Simulation summary

Q: What does r²SCAN+rVV10 give for non-polar orthorhombic (Pbcn) HfO2 with La on 12.5% of the cation sites and compensating vacancies on 3.12% of the O sites, with the dopants clustered on neighbouring sites (fully relaxed Hf₂₈La₄O₆₂ supercell)?
A: The effective coordination number of La is 5.3, the mean bond length of La is 2.343 Å, the effective coordination number of Hf is 5.8, the mean bond length of Hf is 2.087 Å, the effective coordination number of O is 2.9 and the mean bond length of O is 2.099 Å.